r2SCAN run on rhombohedral AgCrSe2 in No. 160 finished: ΔEf = -0.58 eV atom⁻¹